When an O vacancy near the interface of a-Al2O3 on ML WSe2 (4.8 Å deep in the a-Al2O3 layer measured from interface 1, bonded to 3 Al) is calculated with HISS (remark: one site in one model; includes a wider rearrangement of the stack; a lower structure may be missing; the same calculation in HSE06 missed its lab check), the energy separation from the monolayer WSe2 VBM up to the (+2/0) transition level is 1.32 eV.